* B2 AgCd, Li_Ag, Li doping level: 25%: rev-vdW-DF2 density of states within about 0.4 eV of the Fermi energy 0.261 states/eV per atom
* Ba4 S5 Sn1 (space group I4/m): SCAN hole effective mass mh* harmonically averaged over directions 0.571 m₀, median optical excitation energy 4.776 eV
* ordered Mg3Si1.5Ge0.5 (space group Amm2): LAK (remark: doubtful: it includes the strain energy of another functional's geometry) E_f 0.03 eV atom⁻¹
* Nb1 O9 Sr3 Ti2 (space group Cmmm), Va_O^0 (site 2 of 4), cell size N_atoms = 30: r2SCAN density of states within about 0.4 eV of the Fermi energy 0.281 states/eV per atom
* Ca2 Sr1 Zn2(100) slab (space group I4/mmm), 4.9 Å slab: r2SCAN surface formation energy 0.43 J/m2
* Ag1 Al1 Hg2 S4 (space group I-42m): r2SCAN average volume per atom 23.5 Å3/atom
* K2 P3 (space group Fmmm), As_P (8-fold site), As doping level: 16.7%: HSE06 theoretical maximum gap around the Fermi energy 1.242 eV, theoretical highest occupied to lowest unoccupied eigenvalue gap 1.242 eV
* ZrSn4S10 (space group C2/m), sheet, 1 layer: r2SCAN+D3(BJ) effective mass of electrons 0.89 m₀
* Cu1 Ge1 Sr1(110) slab (space group I41md), 12.1 Å slab: SG4 work function φ 3.23 eV
* Ti3 W4, slab model of the (0001) surface, approx. thickness: 13 Å, orientation: {111} (parent cubic basis): optB86b-vdW work function φ 4.75 eV
* Si1 Ta1(001) slab (space group P213), 7.5 Å slab: PBEsol theoretical band-gap energy 0.00 eV
* AgCu2PS4 (space group Pmn21): HSE06 theoretical maximum gap around the Fermi energy 2.426 eV, theoretical highest occupied to lowest unoccupied eigenvalue gap 2.426 eV
* Hf1 Si1 Ta1 (space group P4/mbm): PBEsol average volume per atom 16.8 Å3/atom
* chalcopyrite-type ZnSnSb2: r2SCAN E_f -0.11 eV atom⁻¹
* La2Mo2O7 (space group I41/amd), N substituting for O (next to 4 La), 1 in 28: r2SCAN length of lattice vector a 7.491 Å, lattice constant c 10.60 Å, mean dopant-site bond length (CN = 4) 2.261 Å, volume change per atom 0.067 %
* Ag3Cu2 (space group P4/nmm), (101) surface, 11.2 Å film: PBEsol theoretical band-gap energy 0.00 eV
* Au1 Rb1 S2 (space group P4/mbm): HSE12s effective mass of electrons 0.63 m₀
* Ti2Ni, (101) film, about 14 Å thick ({310} on the underlying cubic axes): HSE06 density of states within about 0.2 eV of the Fermi energy 0.644 states/eV per atom
* 15R-ZnS, Sb_S (site 4 of 5), Sb doping level: 20%: PBEsol length of lattice vector a 3.804 Å, lattice constant c 49.12 Å, mean dopant-site bond length (CN = 4) 2.609 Å, volume change per atom 6.637 %
* Cu2 H3 K1 O10 S2 (space group C2/m), Cu_i^0, supercell size: 36 atoms, reference: pure elements: PBEsol defect formation enthalpy ΔHf 1.23 eV
* Au3 Pt4 (space group R-3m): r2SCAN length of lattice vector a 2.820 Å, lattice constant c 49.43 Å
* Ag1 Pd3 Se6 (space group R3), Te_Se (site 1 of 2), 1/24 substitution: r2SCAN substitution energy 0.06 eV
* S1 Sb1 (space group P-3m1), Si_Sb (site 2 of 3), 1/24 substitution: rVV10 length of lattice vector a 4.048 Å, lattice constant c 22.43 Å, mean dopant-site bond length (CN = 6) 2.772 Å, volume change per atom 0.507 %
* At1 Co1 O6 Sr1 (space group P312): OFR2 effective mass of electrons 1.09 m₀